| Formula | Symmetry | Case | Method | Remark | γ_surf [J/m^2] |
|---|---|---|---|---|---|
| YPt2B | P6222 | (20-21) surface | r2SCAN | - | 1.82 |
| ZrGa2Ge | Cmcm | (151) surface | r2SCAN | - | 1.31 |
| Bi3Mn2SbS8 | Cm | (010) surface | r2SCAN+rVV10 | - | 0.63 |
| CdAlSbS | R3m | (01-15) surface | r2SCAN+rVV10 | may be polar | 0.79 |
| ordered In0.25Ga0.75Te | P3m1 | (10-17) surface | r2SCAN+rVV10 | may be polar | 0.56 |
| Nb6Ni16Ge3As4 | R-3m | (0001) surface, ISPIN = 1 | r2SCAN | - | 1.79 |
| Fe2MnSi | P42/mmc | (201) surface | r2SCAN | - | 1.84 |
| Sc2Zr3Si3 | P63/mcm | (10-11) surface | r2SCAN | - | 1.92 |
| LiIrPd3Zn3 | R-3m | (11-23) surface | r2SCAN | - | 1.73 |
| K2Na13 | P42/mnm | (221) surface | r2SCAN | - | 0.20 |
| V3O | C2/m | (20-1) surface | r2SCAN | - | 2.35 |
| Rb3Ag2H4I4F5 | P-42m | (214) surface | r2SCAN | - | 0.16 |
| CaSn2Bi | Cmcm | (111) surface | r2SCAN+rVV10 | perhaps lowered by a distortion | 0.62 |
| MgPt2Sn3 | P42/mcm | (221) surface | r2SCAN | - | 0.85 |
| τ7-Fe2Al3Si3 | - | (010) surface, ISPIN = 1 | r2SCAN | - | 1.51 |
| Be3AlN3 | R3m | (10-11) surface | r2SCAN | may be polar | 1.84 |
| W3Co2SiC | Fd-3m | (110) surface | r2SCAN | - | 3.15 |
| Sr8CrSn7O24 | P-1 | (01-1) surface | r2SCAN | - | 1.39 |
| MgTiO2 | P63/mmc | (20-21) surface | r2SCAN | may be polar | 1.74 |
| Yb4SiTe2 | I-42d | (001) surface | r2SCAN | - | 0.72 |
| Ag5Bi4Se4S5 | I4/mmm | (101) surface | r2SCAN+rVV10 | perhaps lowered by a distortion | 0.50 |
| Sc2WAl3 | Cmcm | (113) surface | r2SCAN | - | 1.80 |
| ZnSnF6 | R-3 | (01-12) surface | r2SCAN+rVV10 | - | 0.54 |
| LiMgZn12AlGeF32 | P1 | (010) surface | r2SCAN+rVV10 | - | 0.61 |
| Hf2Au4N | P-3m1 | (0001) surface | r2SCAN | - | 0.67 |
| CsPa3O2N4 | P-3m1 | (0001) surface | r2SCAN+rVV10 | - | 0.55 |
| Hg2Zn2TeSe3 | C2 | (011) surface | r2SCAN+rVV10 | - | 0.38 |
| ordered GeTe0.5Se0.5 | R3m | (10-14) surface | r2SCAN | - | 0.23 |
| LiCuSi2B12 | C2/m | (010) surface | r2SCAN | may be polar | 2.30 |
| IrPd11Au4Sn13Sb3 | P3m1 | (10-11) surface | LDA | - | 1.13 |
| CsAlGeO4 | Pma2 | (100) surface | r2SCAN | - | 0.71 |
| HfPt5Be | P4/mmm | (111) surface | r2SCAN | - | 2.10 |